Crystal	System	Theory	Remark	Mo 3d5/2 binding energy (referenced to the Fermi level, calibrated to one measured line) [eV]	Mo 3d5/2 CLS relative to the substrate component [eV]	Initial-state term of ΔEB(Mo 3d5/2) relative to the substrate line [eV]	Mo 3d5/2 core-level shift from the substrate line (final-state part only) [eV]
p(2×1)-O/Mo(110) (0.5 ML, threefold hollow)	surface Mo atom (bonded to 2 O and 10 Mo, and to O and C of the adsorbate; 1.1 Å below the adsorbate-free surface's top heavy atom) beside reacted tricarbonyl(1,3-cyclohexadiene)ruthenium (split into C8H8O2Ru (on Mo and O) and CO (on Mo)), at a coverage of 0.89/nm²	r2SCAN ΔSCF on r2SCAN+rVV10 geometries	its lab check passed, but had no case like this; other products may be lower	228.38	0.48	0.58	-0.10